First-principles data

gas-phase insertion Ni(tmeda)Cl2 + SiCl2 → Ni(SiCl3)(tmeda)Cl, tmeda: tetramethylethylenediamine
functional: PW6B95-D3(BJ)//ωB97X-D3(BJ)
remark: the same calculation in ωB97M-V missed its lab check on transition metals' reaction enthalpies; a ground state's spin is unsure
ΔH of reaction at 298 K: -141.6 kJ/mol

Si-O bond breaking by H2O, with assistance from H$_{3}$PO$_{4}$, in the water-solvated Si(OSiH$_{3}$)$_{2}$F-OSiH$_{3}$ cluster model of SiO$_{2}$, 3 added explicit waters, c(etchant) = 1 mol/L, along the associative path
functional: ωB97M-V/C-PCM//B3LYP-D4
remark: this method missed its lab check
Int3 adduct free energy vs. free reactants (25 °C): 55.4 kJ/mol

initially bare Mo(110), then modified (added Cl: 4.8 per nm²), recoil ejection of MoCl2 from the surface, kick along the outward normal to the group MoCl2 as a whole with ligands that it shared with its neighbours, which has 10 Mo-Mo and 4 Cl-Mo bonds to the surface and whose Mo lies 1.82 Å below the highest atom, 0.84 nm² cell at 0 K, one trajectory after a recoil of 9.885 eV
functional: r²SCAN molecular dynamics
potential energy gain after 197.96 fs: 8.45 eV
potential energy gain after 264.94 fs: 8.73 eV

the reaction SiCH3* → CH3* + Si* on Al/Cu-terminated η2-CuAl(001) (axes b < c < a)
functional: rev-vdW-DF2
remark: not checked against measurements
reaction energy E$_{rxn}$, non-interacting separate adsorbates: -0.18 eV